DFT results

## Mn(NH3)S [P21/m]
r2SCAN+rVV10 results
formation enthalpy: -0.61 eV per atom

## As5S7Cl7 [P1, #1]
r2SCAN+D4 results
formation enthalpy: -0.30 eV per atom

## BaCo2(PO4)2 [P21/c]
r2SCAN+U results
formation enthalpy: -2.45 eV per atom

## NaP [P2_1/c, #14]
r²SCAN results
formation enthalpy: -0.51 eV per atom

## AlInSe3 [R3m, #160]
r2SCAN+rVV10 results
formation enthalpy: -0.82 eV per atom

## In2LuGdLi4 [P4/mmm, #123]
r²SCAN results
formation enthalpy: -0.33 eV per atom

## CoO2H2 [P2_12_12_1, #19]
r2SCAN+rVV10 results
formation enthalpy: -1.05 eV per atom
experiment: CoO2H2 (P-3m1): formation enthalpy -539.7 kJ/mol (298 K)

## IrRhCo6 [Fm-3m, #225]
r²SCAN results
formation enthalpy: 0.01 eV per atom

## Sn2SbS2I3 [Cmc2_1, #36]
r2SCAN+rVV10 results
formation enthalpy: -0.42 eV per atom

## NdLi2Te2 [P-3m1, #164]
GGA-PBEsol results
formation enthalpy: -1.19 eV per atom

## Mg3Fe2O8H4 [P-3m1, #164]
r2SCAN+rVV10 results
formation enthalpy: -1.95 eV per atom

## MnLiF4 [P2_12_12, #18]
r2SCAN+U results
formation enthalpy: -2.94 eV per atom